First-principles data

[RPBE on r²SCAN+rVV10 geometries] short-circuited TiN(111)/AlN(0001)/TiN(111) capacitor with a wurtzite film and Ti-terminated electrodes, 8 cation planes thick, rock-salt TiN strained to fit the film, abrupt single-domain model, with 1/3 N added for each outermost cation at its top interface, polarized toward the top interface (remark: not checked against measurements): out-of-plane electric field in the film (negative if it opposes the polarization) = 4.8 MV/cm
[TASK on r²SCAN+rVV10 geometries] a shorted capacitor of polar (Pca21) ZrO2 (001) between Zr-ended ZrB2(0001) electrodes, 8 cation planes thick, AlB2-type ZrB2 strained to fit the film, abrupt single-domain model, polarization counted from cubic fluorite (remark: not checked against measurements; the film became distorted at an interface): out-of-plane electric field in the film (negative if it opposes the polarization) = -2.1 MV/cm
[TASK on r²SCAN+rVV10 geometries] shorted capacitor of wurtzite Al0.67Sc0.33N (0001) on Pt(111) and under W-ended WN(0001), 8 cation planes thick, ordered alloy with zigzag chains of the rarer cation, fcc Pt and NiAs-type WN strained to fit the film, abrupt single-domain model, polarized toward the top interface (remark: not checked against measurements): out-of-plane electric field in the film (negative if it opposes the polarization) = -2.3 MV/cm
[PBEsol on r²SCAN+rVV10 geometries] TiN/o-Hf0.5Zr0.5O2/TiN stack in short circuit ((001)-oriented Pca2_1 film, Ti-terminated (111) electrodes), 8-cation-layer single-domain film, chemically ordered alloy, rock-salt TiN electrodes strained to match it, abrupt interfaces, polarization relative to cubic fluorite, O-enriched top interface (1/2 atom added per outermost cation), polarized toward the bottom electrode (remark: not checked against measurements; the film became distorted at an interface): out-of-plane electric field in the film (negative if it opposes the polarization) = -1.9 MV/cm
[LDA on r²SCAN+rVV10 geometries] a shorted capacitor of wurtzite Al0.67Sc0.33N (0001) between Mo(110) electrodes, 8 cation planes thick, ordered alloy with zigzag chains of the rarer cation, bcc Mo strained to fit the film, single domain, with Mg in place of all the outermost cations at its top interface, polarized away from the top interface (remark: not checked against measurements): out-of-plane electric field in the film (negative if it opposes the polarization) = -1.7 MV/cm
[TASK on r²SCAN+rVV10 geometries] short-circuited oxide capacitor of tetragonal PbTiO3 (001) (P4mm) on SrRuO3(001) and under SrMoO3(001), both electrodes with SrO termination, 17 cation planes thick, ending in TiO2, cubic perovskite SrRuO3 and cubic perovskite SrMoO3 strained to fit the film, abrupt single-domain model, polarized away from the top interface (remark: not checked against measurements; carriers spilled into the film in r2SCAN+rVV10, so barriers and fields reflect a pinned band edge, not the interface): out-of-plane electric field in the film (negative if it opposes the polarization) = -4.4 MV/cm
[LDA on r²SCAN+rVV10 geometries] short-circuited CoSi2(001)/Hf0.5Zr0.5O2(001)/CoSi2(001) capacitor with a ferroelectric Pca2_1 film and Si-terminated electrodes, 8 cation planes thick, ordered alloy, fluorite-type CoSi2 strained to fit the film, abrupt single-domain model, polarization counted from cubic fluorite, with 1 O added for each outermost cation at its top interface, polarized toward the top interface (remark: not checked against measurements; the electrode is strained by up to 5.1%; an electrode reconstructed): out-of-plane electric field in the film (negative if it opposes the polarization) = -1.5 MV/cm
[PBEsol on r²SCAN+rVV10 geometries] Pca2_1 Hf0.5Zr0.5O2(001) ferroelectric capacitor with TiC(110) top and bottom electrodes in short circuit, 8 cation planes thick, ordered alloy, rock-salt TiC strained to fit the film, single domain, polarization counted from cubic fluorite (remark: not checked against measurements; an electrode reconstructed; an interface reacted): out-of-plane electric field in the film (negative if it opposes the polarization) = -2.8 MV/cm
[RPBE on r²SCAN+rVV10 geometries] (0001)-oriented wurtzite-type Al0.67Sc0.33N between Ru(0001) electrodes at zero bias, 8 cation planes thick, ordered alloy with zigzag chains of the rarer cation, hcp Ru strained to fit the film, abrupt single-domain model, with 2/3 N added for each outermost cation at its top interface, polarized away from the top interface (remark: not checked against measurements): out-of-plane electric field in the film (negative if it opposes the polarization) = -4.3 MV/cm
[RPBE on r²SCAN+rVV10 geometries] ferroelectric t-PbTiO3(001) (P4mm) between (001)-oriented chromium plates with no voltage across them, 16 cation planes thick, ending in TiO2 below and PbO above, bcc Cr strained to fit the film, abrupt single-domain model, polarized away from the top interface (remark: not checked against measurements; sensitive to the k-mesh; carriers spilled into the film in r2SCAN+rVV10, so barriers and fields reflect a pinned band edge, not the interface): out-of-plane electric field in the film (negative if it opposes the polarization) = -0.3 MV/cm
[r²SCAN+rVV10] a shorted capacitor of wurtzite Ga0.67Sc0.33N (0001) between Rh-ended RhAl(001) electrodes, 8 cation planes thick, ordered alloy with zigzag chains of the rarer cation, CsCl-type RhAl strained to fit the film, abrupt single-domain model (remark: not checked against measurements): out-of-plane electric field in the film (negative if it opposes the polarization) = -2.7 MV/cm
[r²SCAN+rVV10] shorted FeCAP made of (111)-oriented Pca21 Hf0.5Zr0.5O2 and Ru(0001) electrodes, 6 cation planes thick, ordered alloy, hcp Ru strained to fit the film, abrupt single-domain model, polarization counted from cubic fluorite, with Zr in place of all the outermost cations at its top interface, polarized toward the top interface (remark: not checked against measurements): out-of-plane electric field in the film (negative if it opposes the polarization) = 1.9 MV/cm
[LDA on r²SCAN+rVV10 geometries] polar o-phase (Pca21) Hf0.5Zr0.5O2(001) capacitor with LaO-terminated LaNiO3(001) top and bottom electrodes shorted together, 8 cation planes thick, ordered alloy, cubic perovskite LaNiO3 strained to fit the film, abrupt single-domain model, polarization counted from cubic fluorite (remark: not checked against measurements; the electrode is strained by up to 6.2%; an electrode reconstructed): out-of-plane electric field in the film (negative if it opposes the polarization) = -2.1 MV/cm
[r²SCAN+rVV10] shorted FeCAP made of (001)-oriented Pca21 HfO2 and Pt(111) electrodes, MFM stack with abrupt interfaces, single-domain FE of 8 cation layers, FCC platinum strained to the FE lattice, P counted from nonpolar cubic fluorite (remark: not checked against measurements; the electrode is strained by up to 6.2%; an electrode reconstructed): out-of-plane electric field in the film (negative if it opposes the polarization) = 3.1 MV/cm
[PBEsol on r²SCAN+rVV10 geometries] short-circuited Ir/o-Hf0.5Zr0.5O2/Ir heterostructure (polar Pca2_1 phase, all layers (111)-oriented), 6 cation planes thick, ordered alloy, fcc Ir strained to fit the film, abrupt single-domain model, polarization counted from cubic fluorite, with 1/2 N added for each outermost cation at its top interface, polarized toward the top interface (remark: not checked against measurements): out-of-plane electric field in the film (negative if it opposes the polarization) = 0.9 MV/cm
[PBEsol on r²SCAN+rVV10 geometries] a shorted capacitor of wurtzite Ga0.67Sc0.33N (0001) between Ir-ended IrAl(001) electrodes, 8 cation planes thick, ordered alloy with zigzag chains of the rarer cation, CsCl-type IrAl strained to fit the film, abrupt single-domain model (remark: not checked against measurements): out-of-plane electric field in the film (negative if it opposes the polarization) = -1.0 MV/cm